Simulation summary

crystal	symmetry	functional	result
Hf2SiGe	Pmn2_1, #31	SCAN+rVV10	density of states N(E) averaged over approximately E_F ± 0.4 eV 0.240 states/eV per atom; HfGe–HfSi mixing energy (Pnma endmembers as reference) 11.28 meV per atom
Ba3Pd3Zn3Ga2Si	Cm, #8	WC	density of states N(E) averaged over approximately E_F ± 0.4 eV 0.576 states/eV per atom